Compound, Space group, Case, Method, Remark, Result
orthorhombic PdV, "Pmma, #51", -, MEAM (force field), -, lowest Γ-point phonon frequency excluding acoustic modes (imaginary reported as negative) 114.4 cm⁻¹
cubic PdCoAs, "F-43m, #216", -, PBEsol+SOC, -, density of electronic states g(E) within roughly 0.2 eV on either side of the Fermi level 0.831 states/eV per atom
monoclinic Pb4SSe2Te, "P2/m, #10", (001) in-plane biaxial strain of +0.8%, optB88-vdW, -, cell volume per atom 31.3 Å³ per atom
rhombohedral BiY2Te, "R-3m, #166", -, PBEsol+SOC, -, density of electronic states g(E) within roughly 0.2 eV on either side of the Fermi level 0.433 states/eV per atom
orthorhombic HfNa2Cs2Te4, "C222, #21", -, GGA-PBEsol, without LO-TO splitting, ω_max(Γ) 217 cm⁻¹
rhombohedral LaFClI, "R3m, #160", +1.5% biaxial (0001) strain at constant perpendicular cell length, r2SCAN+D3(BJ), -, lowest Γ-point phonon frequency excluding acoustic modes (imaginary reported as negative) 77.17 cm⁻¹
orthorhombic Zn4ScBa, "Pmmm, #47", -, GGA-PBEsol, -, bulk elastic modulus 47 GPa
cubic Na2KP, "Fm-3m, #225", -, HSE12, -, "theoretical direct gap Eg,dir 1.996 eV; hole eff. mass (directional harmonic avg.) 0.390 m_0; modulus of rigidity (Hill average) 16.11 GPa; VRH Young's modulus 40.01 GPa; second-order elastic constant C11 44.83 GPa; second-order elastic constant C12 16.35 GPa"